DFT results

r2SCAN predicts that trigonal Rb3LaF6 (space group No. 163) has a density ρ of 3.37 g cm⁻³, a decomposition energy ΔEd (compound minus competing phases) of 75 meV/atom and a cohesive energy (E_coh) of 4.62 eV/atom. r2SCAN predicts that hexagonal KV3Sb5 (space group No. 191) has a formation energy of -0.3 eV/atom. r²SCAN+U, with Eu²⁺ and U = 5 eV predicts that cubic LiEuAlF6 (space group No. 216) has a lowest-lying empty 4f level position calculated with r2SCAN + Hubbard U of 14.8 eV and a top of the occupied 4f states (r2SCAN+U) of 3.8 eV. r²SCAN+U predicts that orthorhombic CoSbO4 (space group No. 35) has a formation energy of -1.4 eV/atom. r²SCAN+rVV10 gives triclinic Ni3UO6 (space group No. 2) a cell volume per atom of 11 Å^3/atom. r2SCAN predicts that tetragonal Sc4AlAs (space group No. 97) has a density ρ of 3.69 g cm⁻³, a decomposition energy ΔEd (compound minus competing phases) of 121 meV/atom, a cohesive energy (E_coh) of 4.39 eV/atom and a DOS at the Fermi level of 0.95 per eV per atom. r2SCAN gives cubic Cs2TcBr6 (space group No. 225) a calculated band-gap energy of 2.0 eV. HSE06 gives trigonal BaMgO2 (space group No. 152) a calculated Eg^dir of 4.87 eV. r²SCAN+U+rVV10 gives KLiMn2O4 (space group Immm) a formation energy of -2.0 eV/atom. HSE06 with spin-orbit coupling gives CsLiMg2Bi2 (space group P4/nmm) a direct–fundamental bandgap difference ΔEg in HSE06 with SOC of 0.05 eV. r²SCAN+rVV10 gives cubic CsPbF3 a magnetic moment of 0.0 μ_B/atom. vdW-DF-cx predicts that monoclinic SmO(OH) (space group No. 11) has a density ρ of 6.44 g cm⁻³ and a decomposition energy ΔEd (compound minus competing phases) of -28 meV/atom. r²SCAN+rVV10 predicts that orthorhombic MgTlBi (space group No. 62) has a density ρ of 8.19 g cm⁻³ and a cohesive energy (E_coh) of 2.44 eV/atom. HSE06 with spin-orbit coupling gives trigonal Sr2MgS3 (space group No. 164) a calculated band-gap energy of 3.4 eV. r2SCAN predicts that tetragonal Pb2Nb3O9 (space group No. 123) has a magnetic moment of 0.0 μ_B/atom. PBE predicts that rhombohedral Li12Si3B2 (space group No. 166) has a formation energy of -0.2 eV/atom. r2SCAN gives CaYPdCu (space group P4/nmm) a density ρ of 5.71 g cm⁻³, a cohesive energy (E_coh) of 4.02 eV/atom and a DOS at the Fermi level of 0.587 per eV per atom. r²SCAN+rVV10 predicts that rhombohedral KCdBr3 (space group No. 148) has a calculated band-gap energy of 3.7 eV. HSE06 predicts that rhombohedral Li3Y2P3 (space group No. 166) has a calculated Eg^dir of 1.34 eV. r²SCAN+rVV10 gives CaHBr (space group P4/nmm) (orbitals: Br Ca H) a calculated difference between the minimum direct gap and the fundamental band gap of the freestanding monolayer of 0.00 eV, a depth of the highest occupied state below the vacuum level in an isolated layer of 7.11 eV, a vacuum-level shift from one side of a freestanding layer to the other of 0.00 eV, a calculated band gap increase from bulk to freestanding monolayer of 0.24 eV and a net magnetic moment per unit area of a freestanding monolayer of 0 μB per nm². Experiment gives Fe3O4 (Fd-3m) a density of 5 g/cm³. HSE06 gives orthorhombic Fe3O4 (space group No. 74) a calculated Eg^dir of 0.97 eV and a density ρ of 5.16 g cm⁻³. r2SCAN predicts that orthorhombic Rb2HgSe2 (space group No. 72) has a magnetic moment of 0.0 μ_B/atom. r2SCAN gives SrGeOS2 (space group P212121) a formation energy of -1.7 eV/atom. r2SCAN predicts that cubic Li4BrCl3 (space group No. 221) has a modulus of rigidity (G) of 22.1 GPa and a Young modulus of 54 GPa.